Computed values

substitutional Pd at a site 4.6 Å below the Ru(10-10) surface; RPBE on rescaled rev-vdW-DF2 geometries (remark: the same calculation in rev-vdW-DF2 missed its lab check on pure metals); Pd_Ru defect formation energy with chemical potentials from solid Pd and solid Ru 0.48 eV
single tungsten atom in place of Si in the top plane of the Si/Ti-terminated C54 TiSi2 (131) surface, c > b > a cell setting; rev-vdW-DF2 (remark: this method missed its lab check on pure metals); W_Si defect formation energy with chemical potentials from solid W and solid Si 2.25 eV; segregation energy E_seg with respect to the same type of site at a depth of 4.6 Å (negative if this site is favoured) 0.26 eV
Nb-substituted TaSi2(10-12) (Si-terminated, one Si → Nb, site depth 1.9 Å); RPBE on rescaled rev-vdW-DF2 geometries (remark: the same calculation in rev-vdW-DF2 missed its lab check on pure metals); Nb_Si defect formation energy with chemical potentials from solid Nb and solid Si 1.70 eV; segregation energy E_seg with respect to the same type of site at a depth of 4.2 Å (negative if this site is favoured) -0.10 eV
Rh in place of one Mo atom in the top plane of the stepped Mo(321) surface; rev-vdW-DF2 (remark: this method missed its lab check on pure metals); Rh_Mo defect formation energy with chemical potentials from solid Rh and solid Mo -0.69 eV; segregation energy E_seg with respect to the same type of site at a depth of 4.0 Å (negative if this site is favoured) -1.16 eV
Sb atom occupying an Ti site in amorphous TiB2, average over sites; r²SCAN (remark: not checked against measurements; a learned potential made the glass); substitutional formation energy referenced to bulk Sb and bulk Ti 5.14 eV
Si/Ti-terminated TiSi(210) with one Ti atom 0.4 Å below the surface replaced by Sn, axis convention b < c < a, Sn does not stay on the substitutional site; rev-vdW-DF2 (remark: this method missed its lab check on pure metals); Sn-for-Ti substitution energy vs. α-Sn(s) and Ti(s) 1.76 eV; segregation energy E_seg with respect to the same type of site at a depth of 5.1 Å (negative if this site is favoured) -2.80 eV
substitutional Rh at a site 4.6 Å below the W(100) surface; BEEF-vdW on rescaled rev-vdW-DF2 geometries (remark: the same calculation in rev-vdW-DF2 missed its lab check on pure metals); Rh_W defect formation energy with chemical potentials from solid Rh and solid W 0.73 eV
Pd in place of one Ir atom 4.4 Å below the Al/Ir-terminated IrAl(110) surface; r2SCAN+rVV10 on rescaled rev-vdW-DF2 geometries (remark: the same calculation in rev-vdW-DF2 missed its lab check on pure metals); Pd_Ir defect formation energy with chemical potentials from solid Pd and solid Ir 0.59 eV
Pt atom occupying an Ta site in amorphous Ni50Ta50, average over sites; PBEsol on r2SCAN geometries (remark: not checked against measurements; a learned potential made the glass; only 2 sites gave a value); substitutional formation energy referenced to bulk Pt and bulk Ta -1.19 eV
one substitutional Zn at a first-layer N site on TiN(100), Zn moves off-site on relaxation; r2SCAN+rVV10 on rescaled rev-vdW-DF2 geometries (remark: the same calculation in rev-vdW-DF2 missed its lab check on pure metals; run without spin, though it may be magnetic); E_f(Zn_N) with μ_Zn from bulk Zn and μ_N = E(NH3, g) − 3/2 E(H2) 2.95 eV; segregation energy E_seg with respect to the same type of site at a depth of 4.3 Å (negative if this site is favoured) -3.78 eV
Ta in place of one Co atom 1.9 Å below the ferromagnetic Co(0001) surface; BEEF-vdW on rescaled rev-vdW-DF2 geometries (remark: the same calculation in rev-vdW-DF2 missed its lab check on pure metals); E_sub (Ta from Ta(s), Co to FM Co(s)) 0.08 eV; segregation energy E_seg with respect to the same type of site at a depth of 4.0 Å (negative if this site is favoured) -0.07 eV
Co/Si-terminated CoSi2(110) with one Si atom 3.8 Å below the surface replaced by Zr; RPBE on rescaled rev-vdW-DF2 geometries (remark: the same calculation in rev-vdW-DF2 missed its lab check on pure metals); Zr_Si defect formation energy with chemical potentials from solid Zr and solid Si 0.42 eV
Ge atom occupying an Cu site in amorphous Cu50Ta50, average over sites; PBEsol on r2SCAN geometries (remark: not checked against measurements; a learned potential made the glass; only 2 sites gave a value); substitutional formation energy referenced to bulk Ge and bulk Cu -0.74 eV
Ir in place of one Co atom 3.0 Å below the Co/Si-terminated CoSi(100) surface; rev-vdW-DF2 (remark: this method missed its lab check on pure metals; the clean slab may be magnetic); E_sub (Ir from Ir(s), Co to FM Co(s)) 0.21 eV
single Zr-for-Si substitution 2.6 Å under the mixed Si–Ti termination of Ti5Si3(0001); RPBE on rescaled rev-vdW-DF2 geometries (remark: the same calculation in rev-vdW-DF2 missed its lab check on pure metals); Zr_Si defect formation energy with chemical potentials from solid Zr and solid Si 3.55 eV; segregation energy E_seg with respect to the same type of site at a depth of 5.1 Å (negative if this site is favoured) -0.32 eV
Rh-substituted ZrSi2(021) (Si-terminated, one Si → Rh, site depth 5.6 Å), axes c < a < b; RPBE on rescaled rev-vdW-DF2 geometries (remark: the same calculation in rev-vdW-DF2 missed its lab check on pure metals); Rh_Si defect formation energy with chemical potentials from solid Rh and solid Si 0.89 eV